r2SCAN gives wurtzite MnTe (space group P63mc) (at 3 GPa) (remark: doubtful: it includes the strain energy of another functional's geometry) an enthalpy relative to the zinc blende structure of -0.610 meV/atom.
PET-OMat-S (machine-learned potential) gives niobium carbide (space group P63mc) (under 10 GPa pressure) an enthalpy relative to the zinc blende structure of -140.4 meV/atom.
Tersoff (force field) gives wurtzite SiGe (space group P63mc) (at 4 GPa) an enthalpy relative to the zinc blende structure of 0.000 meV/atom.
r2SCAN gives SnGe (space group P63mc) (at 4.5 GPa) (remark: doubtful: it includes the strain energy of another functional's geometry) an enthalpy relative to the zinc blende structure of 17.33 meV/atom.